DFT results

PBEsol on HSE06 geometries predicts that W on Hf's site next to a vacancy of Zr in HfZrO4 [Pc] (polar orthorhombic phase, Hf and Zr in alternate (001) planes, charge -1, spin 1/2, about C1 symmetry, nucleus: W with 7 O at 1.82 to 2.38 Å, part of the defect, 4.86 Å from the atom with the most spin) (remark: transition-metal guests' couplings missed their lab check; this charge is never the stable one; the PAW potential made test molecules' isotropic parts too large; the isotropic part lacks core polarization) has an A$_{iso}$(¹⁸³W) of -0.38 MHz. hybrid DFT (HSE06) gives tungsten on the hafnium site adjacent to lanthanum on the hafnium site in monoclinic hafnium oxide [P2$_1$/c, monoclinic] (charge -1, spin 1, about C1 symmetry, nucleus: W with 7 O at 1.97 to 2.21 Å, part of the defect and with the most spin) (remark: transition-metal guests' couplings missed their lab check; much of the isotropic part may be the PAW potential's error; the PAW potential made test molecules' isotropic parts too large; the orbital term is left out, and may be large; the isotropic part lacks core polarization; in a test radical the isotropic part was over 25% off the all-electron value) an A$_{iso}$(¹⁸³W) of -178 MHz.